Computed values

* single adatom of Co on Ru(0001) with one quarter of its top-layer sites taken by In: transition-state theory on PBEsol (remark: not checked against measurements; the added element's arrangement is assumed) site-to-site jump frequency per path along the easiest direction at 25 °C 2.5e-07 s⁻¹, site-to-site jump frequency per path along the easiest direction at 100 °C 0.0018 s⁻¹, site-to-site jump frequency per path along the easiest direction at 250 °C 44 s⁻¹, site-to-site jump frequency per path along the easiest direction at 400 °C 12000 s⁻¹
* individual Cu atom on the (111) surface of Rh: transition-state theory on RPBE with PBEsol's prefactor (remark: the same calculation in r2SCAN+rVV10 missed its lab check on barriers) site-to-site jump frequency per path along the easiest direction at 25 °C 3.9e+10 s⁻¹, site-to-site jump frequency per path along the easiest direction at 100 °C 8.6e+10 s⁻¹
* single Ni adatom on a pseudomorphic Ni bilayer on the Co(0001) surface: transition-state theory on r2SCAN+rVV10 with RPBE's prefactor (remark: not checked against measurements; the added element's arrangement is assumed) site-to-site jump frequency per path along the easiest direction at 25 °C 3.8e+10 s⁻¹, site-to-site jump frequency per path along the easiest direction at 100 °C 8.6e+10 s⁻¹
* Cu monomer on a pseudomorphic Ni monolayer supported on Cu(100): transition-state theory on r2SCAN+rVV10 with PBEsol's prefactor (remark: not checked against measurements; the added element's arrangement is assumed) site-to-site jump frequency per path along the easiest direction at 25 °C 16 s⁻¹, site-to-site jump frequency per path along the easiest direction at 100 °C 3200 s⁻¹, site-to-site jump frequency per path along the easiest direction at 250 °C 1.3e+06 s⁻¹, site-to-site jump frequency per path along the easiest direction at 400 °C 3.6e+07 s⁻¹